Computed values

- wurtzite-derived ZnTiN₂: r2SCAN shear modulus 61 GPa, Young's modulus 163 GPa
- rhombohedral V₃Si₂N₆ (R3m): r2SCAN shear modulus 80 GPa, Young's modulus 196 GPa
- orthorhombic TcRuB₄ (Pmmn): r2SCAN shear modulus 245 GPa, Young's modulus 585 GPa
- monoclinic Rb₃ReO₅ (P2₁): r2SCAN shear modulus 11 GPa, Young's modulus 29 GPa
- monoclinic Nb₃V₃O₈ (P2/m): r2SCAN+U shear modulus 116 GPa, Young's modulus 284 GPa
- orthorhombic Cs₇RbSn₄Br₆Cl₁₈ (Cmm2): r2SCAN shear modulus 6 GPa, Young's modulus 16 GPa
- Be2AlSi3O5N3 (Pm): r2SCAN shear modulus 100 GPa, Young's modulus 256 GPa
- orthorhombic Hf₂Nb₃Cu₂ (Cmmm): r2SCAN shear modulus 48 GPa, Young's modulus 129 GPa
- monoclinic NiHfSi₂O₇ (C2): r2SCAN+U shear modulus 75 GPa, Young's modulus 196 GPa
- monoclinic Ge₅P₆Se₅ (Pm): r2SCAN+rVV10 shear modulus 12 GPa, Young's modulus 32 GPa
- Sm2Al3O6N (P-421m): r2SCAN shear modulus 55 GPa, Young's modulus 146 GPa
- Re2IrAl2 (I4/mmm): PBEsol shear modulus 144 GPa, Young's modulus 367 GPa